1. Si2SSe3 in C2/m: BEEF-vdW electron effective mass 0.95 m_e
2. InGa₃Se₄Te₄ in P1: HSEsol electron effective mass 0.25 m_e
3. WMoS2Se2 in C2/m: vdW-DF3-opt2 (remark: doubtful) electron effective mass 0.65 m_e
4. titanium trisulfide in Cmcm: r2SCAN+D3(BJ) electron effective mass 0.84 m_e
5. CaMgSbI in R3̄m: r2SCAN+D3(BJ)-ATM+SOC electron effective mass 0.38 m_e
6. MgCd₂SSe₂ in P3m1: HISS+SOC electron effective mass 0.23 m_e
7. Sr3Ga2O6 in I4/mmm: PBEsol electron effective mass 0.34 m_e
8. HgHI in P1, 2D sheet, 1 layer: rev-vdW-DF2 electron effective mass 0.29 m_e
9. Nb₂W₂O₁₁ in R3̄m: rVV10 electron effective mass 0.70 m_e
10. ordered HfS₁.₆Se₀.₄ in C2/m: r2SCAN+D3(BJ) (remark: doubtful) electron effective mass 0.61 m_e
11. KAg2VO4 in I-42m: TASK electron effective mass 1.20 m_e
12. KCuH₂ in I4̄2d: r²SCAN (remark: doubtful) electron effective mass 0.41 m_e
13. silicon phosphide in R3m, 2D sheet, 1 layer: r²SCAN electron effective mass 0.24 m_e
14. Ba₂SrIn₂As₂P₂ in Cm: PBEsol (remark: doubtful: the gap is so narrow that the bands may be inverted) electron effective mass 0.28 m_e
15. LaYCu₂Hf₄N₈ in Amm2: HISS electron effective mass 0.61 m_e
16. ordered Ga₀.₂Al₀.₈As in I4̄m2: r2SCAN+D4 (remark: doubtful) electron effective mass 0.33 m_e
17. Mg₃ZnCd₂Se₃Te₃ in Cm: HSE06 electron effective mass 0.16 m_e
18. Cs2GeF2Cl4 in I4/mmm: PBEsol electron effective mass 0.74 m_e
19. In₄Al₂P₃Sb₂As in R3: MS0 (remark: doubtful: the gap is so narrow that the bands may be inverted) electron effective mass 0.09 m_e
20. In2Al6AsPSb6 in Cm: r²SCAN electron effective mass 0.12 m_e
21. NaZn₂InS₄ in Cm: PBEsol electron effective mass 0.18 m_e
22. InGa₃AlP₃As₂ in C222: PBEsol (remark: doubtful: it relaxed to a cell whose proportions differ from the given one's by over 8%) electron effective mass 0.08 m_e
23. Pb₂CdS₃ in Immm: LAK (remark: doubtful) electron effective mass 0.28 m_e
24. In₄Al₄AsP₅Sb₂ in P1: PBEsol (remark: doubtful: the gap is so narrow that the bands may be inverted) electron effective mass 0.11 m_e
25. Mg₈S₆TeSe in I4̄2m: WC electron effective mass 0.26 m_e
26. In₃AlPAs₃ in Pmm2: r²SCAN electron effective mass 0.06 m_e
27. Mg4BiSbP2O12 in Amm2: r²SCAN electron effective mass 0.86 m_e
28. Li₂Ba₂PSb in P6̄m2: LDA (remark: doubtful) electron effective mass 0.37 m_e
29. Sc₅CuSe₂S₆ in R3m: HSE06 (remark: doubtful: the result may have an error that comes from the set-up or the analysis) electron effective mass 0.59 m_e
30. tin sesquioxide in R3̄: SOGGA (remark: doubtful) electron effective mass 1.03 m_e
31. Cs₄RhO₄ in C2/m: r²SCAN (remark: doubtful) electron effective mass 3.04 m_e
32. Ga₂ScIn₃N₆ in P1: r²SCAN electron effective mass 0.16 m_e